Calculated properties

B3 Li1 Nb1 [R-3m]; r²SCAN; shear elastic modulus 59 GPa; Young's modulus 142 GPa
Cd1 Cs2 F6 Pd1 [Fm-3m]; r2SCAN+rVV10; shear elastic modulus 31 GPa; Young's modulus 82 GPa
chalcopyrite TlCuTe2; r2SCAN+rVV10; shear elastic modulus 18 GPa; Young's modulus 49 GPa
Al3 La1 Li1 [I4mm]; r²SCAN; shear elastic modulus 42 GPa; Young's modulus 102 GPa
RuBe3 [P63/mmc]; PBE; shear elastic modulus 52 GPa; Young's modulus 142 GPa
Au2 In1 Lu1 [Fm-3m]; r²SCAN; shear elastic modulus 23 GPa; Young's modulus 65 GPa
Hf1 Os2 [P6_3/mmc]; r²SCAN; shear elastic modulus 98 GPa; Young's modulus 263 GPa
As3 Rb1 Zn4 [R-3m]; r²SCAN; shear elastic modulus 29.1 GPa; Young's modulus 73 GPa
ThCr2Si2-type ScCo2Si2; r²SCAN; shear elastic modulus 106 GPa; Young's modulus 263 GPa
Cs1 Cu3 O4 [P4/mmm]; r2SCAN+rVV10; shear elastic modulus 25 GPa; Young's modulus 64 GPa
defect chalcopyrite mercury gallium telluride [I-4]; r²SCAN; shear elastic modulus 18 GPa; Young's modulus 45 GPa
Ag1 Mg1 O4 V1 [R-3]; r²SCAN; shear elastic modulus 29 GPa; Young's modulus 78 GPa
hexagonal ZrO [P-62m]; PBE; shear elastic modulus 115 GPa; Young's modulus 290 GPa
NiAs-type vanadium phosphide, nonmagnetic calculation; r²SCAN; shear elastic modulus 116 GPa; Young's modulus 287 GPa
RbNaV2O6 [P-4]; r²SCAN; shear elastic modulus 9 GPa; Young's modulus 22 GPa
B6 Nb1 V1 Zr1 [P6mm]; PBE; shear elastic modulus 228 GPa; Young's modulus 532 GPa